DFT results

At the HSE06 level, Bi on the S site (next to 1 Ag, 1 Cd and 2 In) in monoclinic InCd₂AgS₄ (space group Cm, monoclinic) (substituted fraction x = 1/16) (remark: doubtful: the cell isn't fully relaxed) shows a theoretical widest gap in the density of states around E_F of 0.387 eV and a theoretical HOMO-LUMO gap of 0.000 eV.